Simulation summary

rev-vdW-DF2 gives the reaction Al(C2H5)F* → AlF* + C2H5* on Al/Ni-terminated NiAl(110) (remark: this method puts whole depositions too far uphill) a reaction energy for separately adsorbed reactants and products of 0.76 eV. DFT-r2SCAN gives P_Ta at the (112) CTB in Ta (Im3̄m) (after sliding sideways from the ideal structure) a Bader charge of P at the site nearest the fault plane of -1.39 e, a nearest-neighbour distance of P at the site closest to the fault plane of 2.662 Å, a phosphorus Bader net charge away from the fault (bulk-like site) of -1.37 e, a distance between P and its closest neighboring atom, far from the fault of 2.745 Å and a ΔV_rel at a site remote from the fault plane of -5.7 Å^3. rev-vdW-DF2 predicts that OSiO adsorbed on Ni/Si-terminated NiSi(111) has a minimum bond length from adsorbed-species oxygen to surface silicon of 1.67 Å, a shortest bond from adsorbate Si to surface Si of 2.53 Å and an O–Si bond length in the adsorbate of 1.70 Å. scalar-relativistic r²SCAN predicts that the Sr–Tl pair (neutral atoms, isolated) (lowest electronic state found, head-on collision, by centre-of-mass energy) (remark: not checked against measurements; lacks spin-orbit coupling, which matters here) has a r_min(E = 1 eV) of 2.415 Å, a r_min(E = 3 eV) of 2.202 Å, a r_min(E = 10 eV) of 1.889 Å, a r_min(E = 30 eV) of 1.575 Å and a r_min(E = 100 eV) of 1.245 Å. scalar-relativistic PBE0 predicts that the Mo–Ba pair (neutral atoms, isolated) (lowest electronic state found, head-on collision, by centre-of-mass energy) (remark: not checked against measurements) has a r_min(E = 1 eV) of 2.141 Å, a r_min(E = 3 eV) of 1.948 Å, a r_min(E = 10 eV) of 1.740 Å, a r_min(E = 30 eV) of 1.514 Å, a r_min(E = 100 eV) of 1.237 Å and a r_min(E = 300 eV) of 0.975 Å. scalar-relativistic r²SCAN gives the Y–Tc pair (neutral atoms, isolated) (lowest electronic state found, spin-unrestricted) a Nα − Nβ at R = 0.3 Å of 0.00, a Nα − Nβ at R = 0.35 Å of 2, a Nα − Nβ at R = 0.6 Å of 0.00, a Nα − Nβ at R = 0.7 Å of 0.00, a Nα − Nβ at R = 0.8 Å of 0.00 and a Nα − Nβ at R = 0.9 Å of 0.00. HSE06 on r²SCAN geometries predicts that a Ga atom (bonded to 4 O; 2.71 Å from the defect) at interstitial H (charge +1; as a hydroxyl; nearest metals Ga at 2.5 Å, Ga at 2.6 Å, Ga at 2.7 Å, In at 2.8 Å and Zn at 2.8 Å) in amorphous InGaZnO4 (cooled at 270 K/ps) (remark: such values missed their lab check; a learned potential made the glass) has a ⁷¹Ga quadrupole coupling C_Q (eQV_zz/h) of 20.6 MHz. PBE0-D3(BJ)//ωB97X-D3(BJ) predicts that gaseous FeH(CO)3⁺ (triplet, cation of: tricarbonylhydridoiron) (remark: the singlet is spin-contaminated, so the true gap is probably about twice this) has an electronic energy difference (singlet minus triplet) of 0.48 eV. r²SCAN+rVV10 gives a cubic ZnO (100) slab model (rock salt, Fm-3m, 12 cation layers, no substrate) (bare) (remark: not checked against measurements; the k-mesh can miss a band edge) an electron affinity from the bulk CBM, averaged over both surfaces of 3.75 eV. r²SCAN + T-matrix and Boltzmann transport predicts that Ni_Si in diamond cubic Si (Fd3̄m) (neutral, 1e20 defects/cm³, 300 K, relaxation-time approximation) (remark: this method missed its lab check; the change in the bonds probably reaches beyond the atoms calculated; rough, as its electronic state depends on the k-points; rough, as an atom is too loosely held to be harmonic) has a phonon frequency f_50 at 50% of the accumulated κph of 4.3 THz and a phonon mean free path at 50% cumulative thermal conductivity of 51 nm. DFT-r2SCAN gives Mo on Nb's site in ferroelectric LiNbO3 (R3c) a minimum Mo–O interatomic distance in charge state 0 of 1.79 Å, a Mo displacement from the ideal lattice site, charge state 0 of 0.06 Å, a minimum Mo–O interatomic distance in charge state -1 of 1.91 Å, a Mo displacement from the ideal lattice site, charge state -1 of 0.09 Å, a minimum Mo–O interatomic distance in charge state -2 of 2.01 Å and a Mo displacement from the ideal lattice site, charge state -2 of 0.14 Å. rev-vdW-DF2 predicts that scission of SiI₃* into SiI₂* and I* on the (100) face of the δ phase of Ni₂Si terminated by Ni (axes b < a < c) (remark: not checked against measurements; a bond is so stretched that an adsorbate may be little more than its pieces) has a reaction energy for separately adsorbed reactants and products of -0.88 eV. r²SCAN+rVV10//rev-vdW-DF2 predicts that the reaction CHOH* → COH* + H* on Ru(10-11) (remark: not checked against measurements) has a reaction energy for separately adsorbed reactants and products of -1.19 eV. optB86b-vdW gives a 5-layer stack of BN in Ab Bc Cb Bc Cb stacking (sites lettered from the bottom, anions in capitals) (remark: not checked against measurements) a VBM relative to the vacuum level above of -5.864 eV and a CBM vs. vacuum (top surface) of -1.772 eV. HSE06 ΔSCF on r²SCAN geometries gives Hf on Si's site in β-Si3N4 (P63/m) (charge 0, atom: N with 2 Si at 1.69 Å and 1 Hf at 1.99 Å, 2.0 Å from the defect) (remark: such values missed their lab check) a ΔEB(N 1s) relative to the same site in the perfect lattice of -0.84 eV and a N 1s core-level binding energy shift relative to the average over N sites in the perfect crystal of -0.74 eV. rev-vdW-DF2 gives the reaction Ti(CH3CH(CH3)O)3(NH)* → Ti(CH3CH(CH3)O)3* + NH* on N/Ti-terminated TiN(100) a dTS(Ti-N), breaking bond of 3.37 Å, an abs(ν_imag) at the TS, rigid slab of 103 cm-1, a Bader charge on the adsorbate in the transition state (net) of -1.14 e and a zero-point energy contribution to the forward activation barrier of 0.00 eV. ωB97M-V//r²SCAN+rVV10 gives MeOH adsorbed on hydroxylated α-Al2O3(0001), with 15.3 bridging OH per nm² (coverage 0.73 per nm², intact) (remark: not checked against measurements) an adsorption energy (negative if bound) of -0.68 eV. ωB97M(2) with measured sublimation enthalpies and rev-vdW-DF2's formation energy of the solid gives the reaction Co(CO)₄(gas) + 2 SiH₄(gas) ⟶ CoSi₂(solid) + 4 CO(gas) + 4 H₂(gas) (remark: the same calculation in ωB97M-V missed its lab check) a ΔrH(298 K) of 1.18 eV. harmonic transition-state theory on rev-vdW-DF2 gives scission of surface-bound CH₃NCH into surface-bound CH₃N and CH on Mo(110) (remark: this method missed its lab check on barriers) a log₁₀ of the forward rate constant kf (s⁻¹) at 200 °C of 5.2, a log₁₀ of the forward rate constant kf (s⁻¹) at 300 °C of 6.6, a log₁₀ of the forward rate constant kf (s⁻¹) at 400 °C of 7.6 and a log10 kb (s⁻¹ per site, unit coverages) at 300 °C of -3.5. DFT-r2SCAN gives an O atom (bonded to 2 In and 1 Ga; 3.60 Å from the defect) at interstitial H (charge -1; as a hydroxyl; nearest metals Ga at 2.6 Å, In at 2.6 Å, In at 2.6 Å, In at 2.7 Å and In at 3.2 Å) in amorphous In-Ga oxide (In:Ga = 1:1) (remark: such values missed their lab check; a learned potential made the glass; it may ionize in a larger cell; metals trap two of the electrons, and in HSE06 such forms are almost never as stable as charge +1) a ¹⁷O quadrupole coupling constant (C_Q) of 6.12 MHz and an asymmetry parameter of the nuclear quadrupole interaction of 0.23. HSE06 on r²SCAN geometries predicts that an O atom (bonded to 2 In and 2 Zn at 1.92 to 2.16 Å) in In-Zn-O in the amorphous phase (In:Zn at. ratio 1:2) (defect-free, quenched sample 1) (remark: such values missed their lab check; a learned potential made the glass) has a ¹⁷O quadrupole coupling constant (C_Q) of 1.97 MHz. DFT-r2SCAN predicts that Zn_Zr in monoclinic ZrO₂ (in its lowest form at each charge) (remark: not checked against measurements) has a relaxation volume in charge state -2 with the Fermi level at the valence band maximum of 2.8 Å^3, an Ω_rel for q = -2 with EF at the conduction-band minimum of 2.6 Å^3, a gradient of formation energy against tensile biaxial strain, (001) plane, charge -2, p-type limit (EF at VBM) of -48 meV/% and a strain coefficient of the formation energy for uniaxial stress along [100], tension positive, charge state q = -2, EF = VBM of -81 meV/%. HSE06 on r²SCAN+rVV10 geometries gives w-Al₀.₇₅Sc₀.₂₅N:Ga with Ga at 8.33% of cation sites (stress-free, one quasi-random Al32Sc12Ga4N48 cell, lowest unconstrained path found for polarization reversal in 48 formula units) (remark: not checked against measurements) a polarization switching barrier of 72.1 meV per formula unit. DFT (LDA) predicts that Zr-doped o-HfO₂ (Pca2₁) at 75% of the cation sites, with the dopants layered in successive adjacent cation planes perpendicular to a (stress-free, Zr24Hf8O64 cell, single domain, axis 1 the long one and 3 along the polarization as counted from fluorite) (remark: not checked against measurements) has a C44 of 90 GPa, a C55 of 96 GPa and a C66 of 135 GPa. transition-state theory on optB88-vdW//r²SCAN+rVV10 predicts that the reaction C7H18NO2Si* + H* → C3H9N + C4H10O2Si* at a full inhibitor layer of (3-aminopropyl)triethoxysilane (bound by APTES + H* → SiC7H18NO2* + C2H6O; 1.4 per nm²) on OH-terminated amorphous SiO₂ (4.1 OH nm⁻²) (1.45 nm² cell) (remark: r2SCAN+rVV10 missed its lab check on layers' densities and losses; a higher saddle may lie on the way; one patch of a glass that a learned potential made; the saddle covers only part of the step; the slab has a lower form) has a forward activation energy from the Arrhenius equation at 250 °C of 2.46 eV, a log10(kf/s⁻¹) at 250 °C of -9.6 and a log10(k_rev/s⁻¹) at 250 °C of -5.4. ωB97M-V//ωB97X-D3(BJ) predicts that the gas-phase dissociation RhOF2⁻ → RhF2 + O⁻ (remark: not checked against measurements; unsure, as CCSD(T) disagrees) has a dissociation energy at 0 K of 4.59 eV. r²SCAN+rVV10 predicts that w-Al₀.₆₇Sc₀.₃₃N:Gd with Gd at 12.5% of cation sites (stress-free, one quasi-random Al26Sc16Gd6N48 cell) has a mean atomic charge of Al from Bader analysis of 2.48 e, a mean atomic charge of Sc from Bader analysis of 1.88 e, a mean atomic charge of Gd from Bader analysis of 1.86 e and a mean atomic charge of N from Bader analysis of -2.21 e. LAK on r²SCAN geometries gives InAs (space group F-43m) doped with Ge to 1.1×10²¹ cm⁻³ (6.25% substitution of In) (periodic array of neutral dopants, at the undoped r2SCAN+rVV10 lattice, no spin-orbit coupling) (remark: not checked against measurements) a dopant-induced VB edge shift (host-core reference) of -0.063 eV, a spectral weight retained by the valence band edge of 98 %, an atom-projected weight of Ge at the valence band edge EV of 0.7 %, a doping-induced conduction band edge shift (aligned at the host cores) of -0.293 eV, an unfolded weight at the conduction band edge Ec of 89 % and a CBM weight on Ge of 6.2 %. r²SCAN+rVV10 gives SrHfO₃ (perovskite) ((110) film at 0% biaxial strain, space group P-1, pseudocubic axes a ≤ b) (remark: this method missed its lab check; r2SCAN+rVV10 missed a lab check of how strain shifts anatase's soft mode) a soft-mode frequency along the a axis of 131 cm-1, a b-axis soft-mode frequency of 135 cm-1, a soft-mode wavenumber along c of 135 cm-1, a soft-mode fraction of the ionic dielectric constant along a of 0.23, a proportion of the ionic dielectric response along b arising from the soft phonon of 0.11 and a relative weight of the soft mode in the phonon part of the permittivity (E ∥ c) of 0.12. DFT-r2SCAN gives the Σ33 (441)[1-10] symmetric tilt grain boundary in fcc Cu (remark: a lower structure may exist; may depend on the cell's size) a minimum Cu-Cu distance of 2.38 Å. a collision-limit estimate on ωB97M-V//PBE0-D3(BJ) predicts that the gas-phase reaction CoCp(CO)(CNMe) → CoCp(CNMe) + CO (CNMe: methyl isocyanide) (remark: not checked against measurements; unsure, as CCSD(T) disagrees) has an upper bound on log10(k∞/s⁻¹) at 200 °C of 6.6, an upper bound on log10(k∞/s⁻¹) at 300 °C of 8.7 and an upper bound on log10(k∞/s⁻¹) at 400 °C of 10.1. r²SCAN+rVV10//rev-vdW-DF2 gives the reaction Ti(CH3)2* → Ti(CH3)* + CH3* on Si-terminated C49-TiSi2(021) (axes a < c < b) (remark: this method puts whole depositions too far uphill; a bond is so stretched that an adsorbate may be little more than its pieces) a reaction energy for separately adsorbed reactants and products of -0.69 eV.